Simulation summary

According to PBEsol, tetragonal NaFe$_2$Sb$_2$ (I4/mmm) (uniaxial strain ε = +0.8% along [100]) has an average volume per atom of 21 Å3/atom.